Formula; Symmetry; Case; Method; Result
Sc8Hf2Zr; P-1; (001) surface, 13.7 Å film; HSE06; DOS within ~0.2 eV of EF 0.922 states/eV per atom
tetragonal VW8; No. 139; -; HISS; DOS within ~0.2 eV of EF 0.260 states/eV per atom
(001) tetragonal Hf2CrN3 surface; No. 139; film 19.7 angstroms in thickness; MS-B86bl; "DOS within ~0.2 eV of EF 0.314 states/eV per atom; spin polarization near the Fermi level 12.50 %; max. atomic spin moment ms 2.885 μB"
(111) cubic Y2Ni6B surface; No. 225; film 8.9 angstroms in thickness; HSE06; DOS within ~0.2 eV of EF 0.421 states/eV per atom
(010) orthorhombic La5Ga2 surface; No. 72; film 15.0 angstroms in thickness; HSE12s; DOS within ~0.2 eV of EF 1.060 states/eV per atom
Ni3Ge; I4/mmm; (100) surface, 5.4 Å film; LDA; DOS within ~0.2 eV of EF 1.176 states/eV per atom
CsCl-type LaAg; No. 221; -; MS0; "DOS within ~0.2 eV of EF 0.730 states/eV per atom; mean magnitude of the group velocity on the Fermi surface 5.939 10⁵ m/s"
(10-10) hexagonal MgYTl surface; No. 189; film 6.5 angstroms in thickness; r²SCAN; DOS within ~0.2 eV of EF 1.078 states/eV per atom